## elementary step CH2CHCHCHO* + O* → CH2CHCHCO* + OH* on Rh(211)
harmonic transition-state theory on optB88-vdW//rev-vdW-DF2 results
remark: the same calculation in rev-vdW-DF2 missed its lab check on barriers
base-10 logarithm of the per-site forward rate constant in s⁻¹ at 200 °C and unit coverages: -2.4
base-10 logarithm of the per-site forward rate constant in s⁻¹ at 300 °C and unit coverages: 0.2
base-10 logarithm of the per-site forward rate constant in s⁻¹ at 400 °C and unit coverages: 2.1
lg(k_rev/s⁻¹) at 300 °C, site-normalised, unit coverages: 0.9

## the reaction CCCCC* → CCC* + C2* on Si-terminated NbSi2(10-12)
harmonic transition-state theory on rev-vdW-DF2 results
remark: this method missed its lab check on barriers; the surface itself rearranges
log10 of the forward rate coefficient in s⁻¹ at 200 °C: 3.2
log10 of the forward rate coefficient in s⁻¹ at 300 °C: 4.9
log10 of the forward rate coefficient in s⁻¹ at 400 °C: 6.2
lg(k_rev/s⁻¹) at 300 °C, site-normalised, unit coverages: 1.4

## reaction CH3CHNCH3* → CH3CNCH3* + H* on Ru/Si-terminated CsCl-type RuSi(110)
harmonic transition-state theory on RPBE//rev-vdW-DF2 results
log10 of the forward rate coefficient in s⁻¹ at 200 °C: 6.5
log10 of the forward rate coefficient in s⁻¹ at 300 °C: 7.6
log10 of the forward rate coefficient in s⁻¹ at 400 °C: 8.3
lg(k_rev/s⁻¹) at 300 °C, site-normalised, unit coverages: 7.5
log10 of the probability of reaction per surface impingement from the gas at 300 °C: -8.1

## the reaction SiO* → O* + Si* on Al/Rh-terminated RhAl(110)
harmonic transition-state theory on optB88-vdW//rev-vdW-DF2 results
remark: the same calculation in rev-vdW-DF2 missed its lab check on barriers
log10 of the forward rate coefficient in s⁻¹ at 200 °C: 6.0
log10 of the forward rate coefficient in s⁻¹ at 300 °C: 7.2
log10 of the forward rate coefficient in s⁻¹ at 400 °C: 8.1
lg(k_rev/s⁻¹) at 300 °C, site-normalised, unit coverages: 10.9
log10 of the probability of reaction per surface impingement from the gas at 300 °C: 0.0

## surface dissociation step Co(C2H5)Cl* + * → Co(C2H4)Cl* + H* on Al/Co-terminated CoAl(110)
harmonic transition-state theory on rev-vdW-DF2 results
remark: this method missed its lab check on barriers; the program warned about an electronic state; the barrier may be too low, as DFT didn't follow the whole path
log10 of the forward rate coefficient in s⁻¹ at 200 °C: 7.8
log10 of the forward rate coefficient in s⁻¹ at 300 °C: 8.4
log10 of the forward rate coefficient in s⁻¹ at 400 °C: 8.8
lg(k_rev/s⁻¹) at 300 °C, site-normalised, unit coverages: 3.2

## reaction vtms* → Si(CH3)3* + CH2CH* on Cu(111), vtms: vinyltrimethylsilane, SiC5H12
harmonic transition-state theory on RPBE//rev-vdW-DF2 results
remark: the reactant is unbound in this method, so this means little
log10 of the forward rate coefficient in s⁻¹ at 200 °C: -0.5
log10 of the forward rate coefficient in s⁻¹ at 300 °C: 1.6
log10 of the forward rate coefficient in s⁻¹ at 400 °C: 3.2

## surface reaction SiCl3OC(CH3)(CHC(CH3)(O))(ads) → SiCl2OC(CH3)(CHC(CH3)(O))(ads) + Cl(ads) on MnP-type RhSi(011) with Si termination (lattice parameters b < a < c)
harmonic transition-state theory on optB88-vdW//rev-vdW-DF2 results
remark: the same calculation in rev-vdW-DF2 missed its lab check on barriers; a lower, chelated state may have been missed
log10 of the forward rate coefficient in s⁻¹ at 200 °C: 3.0
log10 of the forward rate coefficient in s⁻¹ at 300 °C: 4.6
log10 of the forward rate coefficient in s⁻¹ at 400 °C: 5.8

## the reaction SiHCl* → SiCl* + H* on Si-terminated IrSi(011) (axes b < a < c)
harmonic transition-state theory on rev-vdW-DF2 results
remark: this method missed its lab check on barriers; the saddle has no imaginary mode on a rigid slab
log10 of the forward rate coefficient in s⁻¹ at 200 °C: 9.6
log10 of the forward rate coefficient in s⁻¹ at 300 °C: 10.2
log10 of the forward rate coefficient in s⁻¹ at 400 °C: 10.6
lg(k_rev/s⁻¹) at 300 °C, site-normalised, unit coverages: 10.3

## reaction Ru(CH3NC(CH2)NCH3)(Me-amd)* → Ru(Me-amd)* + CH3NC(CH2)NCH3* on Ru(10-11), Me-amd: N,N'-dimethylacetamidinate
harmonic transition-state theory on RPBE//rev-vdW-DF2 results
remark: no saddle was found on the path
log10 of the forward rate coefficient in s⁻¹ at 200 °C: -4.8
log10 of the forward rate coefficient in s⁻¹ at 300 °C: -1.4
log10 of the forward rate coefficient in s⁻¹ at 400 °C: 1.1
lg(k_rev/s⁻¹) at 300 °C, site-normalised, unit coverages: -0.4

## the reaction cyclo[CH(SiH)CHCHCHCH]* → (Cp)* + SiH* on Co/Si-terminated CoSi(100)
harmonic transition-state theory on optB88-vdW//rev-vdW-DF2 results
remark: the same calculation in rev-vdW-DF2 missed its lab check on barriers
log10 of the forward rate coefficient in s⁻¹ at 200 °C: 6.7
log10 of the forward rate coefficient in s⁻¹ at 300 °C: 8.0
log10 of the forward rate coefficient in s⁻¹ at 400 °C: 8.9
lg(k_rev/s⁻¹) at 300 °C, site-normalised, unit coverages: 8.4

## CCHO* → HCO* + C* on Ir(111)
harmonic transition-state theory on rev-vdW-DF2 results
remark: this method missed its lab check on barriers
log10 of the forward rate coefficient in s⁻¹ at 200 °C: 4.9
log10 of the forward rate coefficient in s⁻¹ at 300 °C: 6.1
log10 of the forward rate coefficient in s⁻¹ at 400 °C: 6.9
lg(k_rev/s⁻¹) at 300 °C, site-normalised, unit coverages: 6.0

## cleavage of adsorbed SiI3OCH(CH2N(CH3)2)(CH3) into surface-bound 1-dimethylamino-2-propoxide and SiI3 fragments on Ni/Si-terminated NiSi(111), dmap: 1-dimethylamino-2-propoxide
harmonic transition-state theory on optB88-vdW//rev-vdW-DF2 results
remark: the same calculation in rev-vdW-DF2 missed its lab check on barriers; a lower path, on which other bonds change too, may exist; it probably has a faster way to split; only an estimate, as no saddle converged
log10 of the forward rate coefficient in s⁻¹ at 200 °C: 0.5
log10 of the forward rate coefficient in s⁻¹ at 300 °C: 2.5
log10 of the forward rate coefficient in s⁻¹ at 400 °C: 4.0
lg(k_rev/s⁻¹) at 300 °C, site-normalised, unit coverages: -7.8
log10 of the probability of reaction per surface impingement from the gas at 300 °C: -1.3

## surface reaction CH3CH2OH_ads → CH3CH2O_ads + H_ads on single-crystal Mo(110)
harmonic transition-state theory on RPBE//rev-vdW-DF2 results
log10 of the forward rate coefficient in s⁻¹ at 200 °C: 11.5
log10 of the forward rate coefficient in s⁻¹ at 300 °C: 11.7
log10 of the forward rate coefficient in s⁻¹ at 400 °C: 11.9
lg(k_rev/s⁻¹) at 300 °C, site-normalised, unit coverages: -1.1
log10 of the probability of reaction per surface impingement from the gas at 300 °C: -4.2

## surface reaction Ti(N(CH3)2)2Cl2(ads) + Al(CH3)3(ads) → Ti(N(CH3)2)2Cl(ads) + Al(CH3)3Cl(ads) on aluminum-terminated Al3Ti(110)
harmonic transition-state theory on r2SCAN+rVV10//rev-vdW-DF2 results
remark: the same calculation in rev-vdW-DF2 missed its lab check on barriers; may include the slab's own magnetism; only an estimate, as no saddle converged
base-10 logarithm of the per-site forward rate constant in s⁻¹ at 200 °C and unit coverages: 6.4
base-10 logarithm of the per-site forward rate constant in s⁻¹ at 300 °C and unit coverages: 8.2
base-10 logarithm of the per-site forward rate constant in s⁻¹ at 400 °C and unit coverages: 9.4
lg(k_rev/s⁻¹) at 300 °C, site-normalised, unit coverages: 10.1

## surface reaction PtF6(ads) + SiI3(ads) → PtF5(ads) + SiFI3(ads) on Si-terminated PtSi(011) (lattice parameters b < a < c)
harmonic transition-state theory on RPBE//rev-vdW-DF2 results
remark: a pose with a barely broken bond is lower; no saddle, as the path falls straight to the products; further bonds break past the saddle
base-10 logarithm of the per-site forward rate constant in s⁻¹ at 200 °C and unit coverages: 12.4
base-10 logarithm of the per-site forward rate constant in s⁻¹ at 300 °C and unit coverages: 12.5
base-10 logarithm of the per-site forward rate constant in s⁻¹ at 400 °C and unit coverages: 12.5
lg(k_rev/s⁻¹) at 300 °C, site-normalised, unit coverages: 4.6

## decomposition of surface-bound RuO(OH) to surface-bound RuO and OH on aluminum-terminated RuAl(100)
harmonic transition-state theory on rev-vdW-DF2 results
remark: this method missed its lab check on barriers
log10 of the forward rate coefficient in s⁻¹ at 200 °C: 6.8
log10 of the forward rate coefficient in s⁻¹ at 300 °C: 7.8
log10 of the forward rate coefficient in s⁻¹ at 400 °C: 8.5
lg(k_rev/s⁻¹) at 300 °C, site-normalised, unit coverages: 8.3

## the reaction HCl* → Cl* + H* on Al/Ni-terminated NiAl(110) precovered with 8.5 O per nm², 0.94 nm² cell
harmonic transition-state theory on r2SCAN+rVV10//rev-vdW-DF2 results
remark: the same calculation in rev-vdW-DF2 missed its lab check on clean surfaces' barriers; the barrier may be too high, as the path starts above the reactants' lowest state; the surface itself rearranges; the layer rearranges into a higher form than its reference, and a lower one may exist
log10 of the forward rate coefficient in s⁻¹ at 200 °C: 3.6
log10 of the forward rate coefficient in s⁻¹ at 300 °C: 5.0
log10 of the forward rate coefficient in s⁻¹ at 400 °C: 6.0
log10 of the reactive sticking coefficient at 300 °C, neglecting site blocking by the layer: -6.8

## the reaction SiBrCl2* → SiCl2* + Br* on Si-terminated hexagonal MoSi2(10-11)
harmonic transition-state theory on RPBE//rev-vdW-DF2 results
remark: the surface itself rearranges
log10 of the forward rate coefficient in s⁻¹ at 200 °C: 9.3
log10 of the forward rate coefficient in s⁻¹ at 300 °C: 9.9
log10 of the forward rate coefficient in s⁻¹ at 400 °C: 10.3
lg(k_rev/s⁻¹) at 300 °C, site-normalised, unit coverages: 4.2

## splitting of adsorbed Ta(NH)I into adsorbed Ta(NH) and one iodine adatom on the nitrogen-terminated (10-11) plane of epsilon-phase TaN
harmonic transition-state theory on r2SCAN+rVV10//rev-vdW-DF2 results
remark: the same calculation in rev-vdW-DF2 missed its lab check on barriers
log10 of the forward rate coefficient in s⁻¹ at 200 °C: 9.6
log10 of the forward rate coefficient in s⁻¹ at 300 °C: 10.1
log10 of the forward rate coefficient in s⁻¹ at 400 °C: 10.5
lg(k_rev/s⁻¹) at 300 °C, site-normalised, unit coverages: 10.9

## surface reaction CH2CHC_ads → CHCHC_ads + H_ads on single-crystal Co(0001)
harmonic transition-state theory on RPBE//rev-vdW-DF2 results
log10 of the forward rate coefficient in s⁻¹ at 200 °C: 8.4
log10 of the forward rate coefficient in s⁻¹ at 300 °C: 9.3
log10 of the forward rate coefficient in s⁻¹ at 400 °C: 9.9
lg(k_rev/s⁻¹) at 300 °C, site-normalised, unit coverages: 8.7

## the reaction CH2N* → CH2* + N* on Al-terminated θ-CuAl2(001)
harmonic transition-state theory on r2SCAN+rVV10//rev-vdW-DF2 results
remark: the same calculation in rev-vdW-DF2 missed its lab check on barriers
log10 of the forward rate coefficient in s⁻¹ at 200 °C: 1.0
log10 of the forward rate coefficient in s⁻¹ at 300 °C: 3.2
log10 of the forward rate coefficient in s⁻¹ at 400 °C: 4.8
lg(k_rev/s⁻¹) at 300 °C, site-normalised, unit coverages: -6.9

## CH3N(CH3)CH2CHN(CH3)CH3_ad → CH3N(CH3)CHCHN(CH3)CH3_ad + H_ad on δ-Ni2Si (100) (Ni-terminated, axes b < a < c)
harmonic transition-state theory on rev-vdW-DF2 results
remark: this method missed its lab check on barriers
log10 of the forward rate coefficient in s⁻¹ at 200 °C: 5.5
log10 of the forward rate coefficient in s⁻¹ at 300 °C: 7.0
log10 of the forward rate coefficient in s⁻¹ at 400 °C: 8.0
lg(k_rev/s⁻¹) at 300 °C, site-normalised, unit coverages: 6.4

## the reaction C2H6* → 2 CH3* on Mo/N-terminated β-Mo2N(001)
harmonic transition-state theory on rev-vdW-DF2 results
remark: this method missed its lab check on barriers
log10 of the forward rate coefficient in s⁻¹ at 200 °C: -11.2
log10 of the forward rate coefficient in s⁻¹ at 300 °C: -7.2
log10 of the forward rate coefficient in s⁻¹ at 400 °C: -4.3
lg(k_rev/s⁻¹) at 300 °C, site-normalised, unit coverages: -7.5
log10 of the probability of reaction per surface impingement from the gas at 300 °C: -19.2

## reaction Ir(acac)(CO)* → Ir(acac)* + CO* on Al/Ir-terminated IrAl(110), acac: acetylacetonate
harmonic transition-state theory on RPBE//rev-vdW-DF2 results
remark: the barrier may be far too high, as the path may not begin at the reactant's lowest pose
log10 of the forward rate coefficient in s⁻¹ at 200 °C: 13.0
log10 of the forward rate coefficient in s⁻¹ at 300 °C: 13.1
log10 of the forward rate coefficient in s⁻¹ at 400 °C: 13.1
lg(k_rev/s⁻¹) at 300 °C, site-normalised, unit coverages: 12.5

## elementary step AlH(CH3)Cl* → AlH(CH3)* + Cl* on the Al-terminated (110) surface of γ-TiAl
harmonic transition-state theory on rev-vdW-DF2 results
remark: this method missed its lab check on barriers
log10 of the forward rate coefficient in s⁻¹ at 200 °C: 10.5
log10 of the forward rate coefficient in s⁻¹ at 300 °C: 10.9
log10 of the forward rate coefficient in s⁻¹ at 400 °C: 11.2
lg(k_rev/s⁻¹) at 300 °C, site-normalised, unit coverages: 12.1
log10 of the probability of reaction per surface impingement from the gas at 300 °C: 0.0

## cyclo[C(CH2CH3)(SiH3)CHCHCHCH]* → EtCp* + SiH3* on Si-terminated NiSi2(111)
harmonic transition-state theory on r2SCAN+rVV10//rev-vdW-DF2 results
remark: the same calculation in rev-vdW-DF2 missed its lab check on barriers
log10 of the forward rate coefficient in s⁻¹ at 200 °C: 4.6
log10 of the forward rate coefficient in s⁻¹ at 300 °C: 6.2
log10 of the forward rate coefficient in s⁻¹ at 400 °C: 7.3
lg(k_rev/s⁻¹) at 300 °C, site-normalised, unit coverages: -4.2
log10 of the probability of reaction per surface impingement from the gas at 300 °C: -4.3

## surface decomposition of C2H5* to CH3CH* + H* on the Si termination of Mo3Si(110)
harmonic transition-state theory on RPBE//rev-vdW-DF2 results
log10 of the forward rate coefficient in s⁻¹ at 200 °C: 2.8
log10 of the forward rate coefficient in s⁻¹ at 300 °C: 4.5
log10 of the forward rate coefficient in s⁻¹ at 400 °C: 5.7
lg(k_rev/s⁻¹) at 300 °C, site-normalised, unit coverages: 11.7

## cyclo[C(CH2CH3)CH2CH2CH2CH2]* ⟶ cyclo[C(CH2CH3)CH2CH2CH2CH]* + H* on CoSi2(111) with Si termination
harmonic transition-state theory on optB88-vdW//rev-vdW-DF2 results
remark: the same calculation in rev-vdW-DF2 missed its lab check on barriers
log10 of the forward rate coefficient in s⁻¹ at 200 °C: 3.2
log10 of the forward rate coefficient in s⁻¹ at 300 °C: 5.0
log10 of the forward rate coefficient in s⁻¹ at 400 °C: 6.3
lg(k_rev/s⁻¹) at 300 °C, site-normalised, unit coverages: 5.0

## the reaction SiI3OCH(CH3)2* → CH3CH(CH3)O* + SiI3* on Si-terminated C54-TiSi2(111)
harmonic transition-state theory on optB88-vdW//rev-vdW-DF2 results
remark: the same calculation in rev-vdW-DF2 missed its lab check on barriers; only an estimate, as no saddle converged
log10 of the forward rate coefficient in s⁻¹ at 200 °C: 6.8
log10 of the forward rate coefficient in s⁻¹ at 300 °C: 7.8
log10 of the forward rate coefficient in s⁻¹ at 400 °C: 8.5
lg(k_rev/s⁻¹) at 300 °C, site-normalised, unit coverages: 1.5
log10 of the probability of reaction per surface impingement from the gas at 300 °C: -2.4